First-principles data

transition-state theory on r2SCAN+rVV10 predicts that the reaction C4H9S* → C4H8 + SH* at a full inhibitor layer of butanethiol (bound by BuSH → C4H9S* + H*; 0.7 per nm²) on dehydrated surface of amorphous SiO2 bearing strained, exposed Si centers and 1.4 free OH groups per square nanometer (A = 1.45 nm² per cell) (remark: this method missed its lab check on layers' densities and losses; one patch of a glass that a learned potential made; the slab has a lower form) has a log10 of the net rate per site in s⁻¹ at 150 °C, ignoring competing reactions of -13.6, a log10 of the net rate per site in s⁻¹ at 250 °C, ignoring competing reactions of -8.2, a log10 of the net rate per site in s⁻¹ at 350 °C, ignoring competing reactions of -4.6 and a log10 of the net rate per site in s⁻¹ at 450 °C, ignoring competing reactions of -1.9.